## amorphous HfO2 surface with an OH density of 6.7 nm⁻², reaction Hf(NMe2)4 → HfC8H24N4(H)* (in which the surface's O-H bond parts, with what it took from the surface in brackets; Hf(NMe2)4 = tetrakis(dimethylamido)hafnium) at a full inhibitor layer of (diethylamino)trimethylsilane (bound by SiMe3(NEt2) + H* → SiC3H9* + C4H11N; 2.5 per nm²), 1.19 nm² cell, gas at 10 Pa
transition-state theory on ωB97M-V//r2SCAN+rVV10 results
remark: not checked against measurements; a product has no bond to the surface, and might desorb; one patch of a glass that a learned potential made; the product can fall back, so it assumes a further step that takes 1 s; with estimated vibrations
log10 of the net rate per site in s⁻¹, ignoring competing reactions (150 °C): -12.5
log10 of the net rate per site in s⁻¹, ignoring competing reactions (250 °C): -14.1
log10 of the net rate per site in s⁻¹, ignoring competing reactions (350 °C): -15.2

## bare TiN(100) surface, reaction MoOF4 → MoOF3* + F* at a full inhibitor layer of bis(dimethylamino)dimethylsilane (bound by SiMe2(NMe2)2 → SiC4H12N* + C2H6N*; 1.1 per nm²), 1.78 nm² cell, gas at 10 Pa
transition-state theory on rev-vdW-DF2//r2SCAN+rVV10 results
remark: not checked against measurements; its electronic state is in doubt; the product can fall back, so it assumes a further step that takes 1 s; with estimated vibrations
log10 of the net rate per site in s⁻¹, ignoring competing reactions (250 °C): -3.1
log10 of the net rate per site in s⁻¹, ignoring competing reactions (400 °C): -2.3
log10 of the net rate per site in s⁻¹, ignoring competing reactions (550 °C): -1.8

## amorphous MoO3 with 4.1 OH per nm² (a model of molybdenum's native oxide), reaction O-H* + HfCpCl3 → O-HfCl3* + CpH (HfCpCl3 = trichloro(cyclopentadienyl)hafnium), 1.46 nm² cell, gas at 10 Pa
transition-state theory on optB88-vdW//r2SCAN+rVV10 results
remark: r2SCAN+rVV10 missed its lab check on sticking probabilities; one patch of a glass that a learned potential made; with estimated vibrations
log10 of the net rate per site in s⁻¹, ignoring competing reactions (150 °C): -5.0
log10 of the net rate per site in s⁻¹, ignoring competing reactions (250 °C): -4.4
log10 of the net rate per site in s⁻¹, ignoring competing reactions (350 °C): -4.0
log10 of the net rate per site in s⁻¹, ignoring competing reactions (450 °C): -3.7

## amorphous Si3N4 with 4.3 NH2 and 4.3 NH per nm², reaction N-[C3H7Cl2Si]* + HfCl4 → N-HfCl3* + [C3H7Cl2Si]Cl at a full inhibitor layer of trichloro(propyl)silane (bound by Si(nPr)Cl3 + H* → SiC3H7Cl2* + HCl; 2.6 per nm²), 1.16 nm² cell, gas at 10 Pa
transition-state theory on optB88-vdW//r2SCAN+rVV10 results
remark: not checked against measurements; a higher saddle may lie on the way; its edge-sharing tetrahedra may be unusually reactive; one patch of a glass that a learned potential made; the slab has a lower form; with estimated vibrations
log10 of the net rate per site in s⁻¹, ignoring competing reactions (150 °C): -29.7
log10 of the net rate per site in s⁻¹, ignoring competing reactions (250 °C): -24.4
log10 of the net rate per site in s⁻¹, ignoring competing reactions (350 °C): -20.8

## amorphous SiO2 surface with an OH density of 4.1 nm⁻², reaction O-[C5H13O2Si]* + Hf(NEtMe)4 → O-Hf(NEtMe)3* + [C5H13O2Si]NEtMe (Hf(NEtMe)4 = tetrakis(ethylmethylamido)hafnium) at a full inhibitor layer of trimethoxy(propyl)silane (bound by Si(nPr)(OMe)3 + H* → SiC5H13O2* + CH4O; 2.8 per nm²), less one molecule per cell,, 1.45 nm² cell, gas at 10 Pa
transition-state theory on r2SCAN+rVV10 results
remark: not checked against measurements; crowded by its periodic images; one patch of a glass that a learned potential made; the slab has a lower form; with estimated vibrations
log10 of the net rate per site in s⁻¹, ignoring competing reactions (150 °C): -22.6
log10 of the net rate per site in s⁻¹, ignoring competing reactions (250 °C): -19.8
log10 of the net rate per site in s⁻¹, ignoring competing reactions (350 °C): -17.8

## bare WC(0001), ending in W, reaction Hf(NMe2)4 → C8H23HfN4* + H* (by C-H scission; Hf(NMe2)4 = tetrakis(dimethylamido)hafnium), 0.88 nm² cell, gas at 10 Pa
transition-state theory on rev-vdW-DF2//r2SCAN+rVV10 results
remark: this method missed its lab check on sticking probabilities; crowded by its periodic images
log10 of the net rate per site in s⁻¹, ignoring competing reactions (150 °C): 4.1
log10 of the net rate per site in s⁻¹, ignoring competing reactions (250 °C): 4.1
log10 of the net rate per site in s⁻¹, ignoring competing reactions (350 °C): 4.0
log10 of the net rate per site in s⁻¹, ignoring competing reactions (450 °C): 4.0

## clean Mo(110), reaction C5H14NSi* + H2O → SiMe3(NMe2) + OH* at a full inhibitor layer of (dimethylamino)trimethylsilane (bound by SiMe3(NMe2) → SiC5H14N* + ½ H2; 2.0 per nm²), 1.54 nm² cell, gas at 10 Pa
transition-state theory on rev-vdW-DF2//r2SCAN+rVV10 results
remark: r2SCAN+rVV10 missed its lab check on layers' densities and losses; includes a rearrangement of the surface; the loss may only thin the layer
log10 of the net rate per site in s⁻¹, ignoring competing reactions (150 °C): -0.6
log10 of the net rate per site in s⁻¹, ignoring competing reactions (250 °C): -0.2
log10 of the net rate per site in s⁻¹, ignoring competing reactions (350 °C): 0.1
log10 of the net rate per site in s⁻¹, ignoring competing reactions (450 °C): 0.3

## amorphous Al2O3 surface with an OH density of 7.2 nm⁻², reaction O-H* + EtI → O-C2H5* + HI (EtI = iodoethane), 1.11 nm² cell, gas at 10 Pa
transition-state theory on optB88-vdW//r2SCAN+rVV10 results
remark: r2SCAN+rVV10 missed its lab check on sticking probabilities; one patch of a glass that a learned potential made; other bonds change too; the slab has a lower form
log10 of the net rate per site in s⁻¹, ignoring competing reactions (150 °C): -1.7
log10 of the net rate per site in s⁻¹, ignoring competing reactions (250 °C): -1.4
log10 of the net rate per site in s⁻¹, ignoring competing reactions (350 °C): -1.3
log10 of the net rate per site in s⁻¹, ignoring competing reactions (450 °C): -1.1

## clean W(110), reaction Hf(OtBu)4 → C16H35HfO4* + H* (by C-H scission; Hf(OtBu)4 = tetrakis(tert-butoxo)hafnium) at a full inhibitor layer of pyridine (bound by pyridine → C5H4N* + ½ H2; 4.7 per nm²), less one molecule per cell,, 1.48 nm² cell, gas at 10 Pa
transition-state theory on optB88-vdW//r2SCAN+rVV10 results
remark: not checked against measurements; assumes that the H is carried off; the inhibitors move aside, over an unknown barrier; with estimated vibrations
log10 of the net rate per site in s⁻¹, ignoring competing reactions (150 °C): -7.0
log10 of the net rate per site in s⁻¹, ignoring competing reactions (250 °C): -7.1
log10 of the net rate per site in s⁻¹, ignoring competing reactions (350 °C): -7.1

## bare Ru(0001), reaction [CH3S]* + Hf(NMe2)4 → NMe2* + [CH3S]Hf(NMe2)3 (Hf(NMe2)4 = tetrakis(dimethylamido)hafnium) at a full inhibitor layer of methanethiol (bound by MeSH → CH3S* + ½ H2; 6.3 per nm²), less one molecule per cell,, 1.57 nm² cell, gas at 10 Pa
transition-state theory on rev-vdW-DF2//r2SCAN+rVV10 results
remark: not checked against measurements; no saddle was found; the products lie above the transition state; with estimated vibrations
log10 of the net rate per site in s⁻¹, ignoring competing reactions (150 °C): -15.8
log10 of the net rate per site in s⁻¹, ignoring competing reactions (250 °C): -12.3
log10 of the net rate per site in s⁻¹, ignoring competing reactions (350 °C): -9.9

## clean Cu(111), reaction RuCp2 → Ru(C5H5)* + C5H5* (RuCp2 = bis(cyclopentadienyl)ruthenium), 0.88 nm² cell, gas at 10 Pa
transition-state theory on optB88-vdW//r2SCAN+rVV10 results
remark: r2SCAN+rVV10 missed its lab check on sticking probabilities; the saddle may be that of another motion; with estimated vibrations
log10 of the net rate per site in s⁻¹, ignoring competing reactions (150 °C): -22.5
log10 of the net rate per site in s⁻¹, ignoring competing reactions (250 °C): -18.1
log10 of the net rate per site in s⁻¹, ignoring competing reactions (350 °C): -15.1
log10 of the net rate per site in s⁻¹, ignoring competing reactions (450 °C): -12.9

## amorphous TiO2 surface with an OH density of 4.1 nm⁻², reaction BuSH → SBu* + H* (by S-H scission; BuSH = butanethiol), 1.46 nm² cell, gas at 10 Pa
transition-state theory on r2SCAN+rVV10 results
remark: this method missed its lab check on sticking probabilities; one patch of a glass that a learned potential made; the product can fall back, so it assumes a further step that takes 1 s; the product is barely a minimum; with estimated vibrations
log10 of the net rate per site in s⁻¹, ignoring competing reactions (150 °C): -5.7
log10 of the net rate per site in s⁻¹, ignoring competing reactions (250 °C): -7.4
log10 of the net rate per site in s⁻¹, ignoring competing reactions (350 °C): -8.6
log10 of the net rate per site in s⁻¹, ignoring competing reactions (450 °C): -9.4